Calculated properties

crystal, system, method, d_NN(Gd–N) at q = +2 [Å], magnitude of the Gd displacement from its lattice site for defect charge +2 [Å], d_NN(Gd–N) at q = +1 [Å], magnitude of the Gd displacement from its lattice site for defect charge +1 [Å], d_NN(Gd–N) at q = 0 [Å], magnitude of the Gd displacement from its lattice site for defect charge 0 [Å]
c-BN, point defect Gd_B, DD-RSH-CAM, 1.99, 0.23, 1.97, 0.18, 1.98, 0.03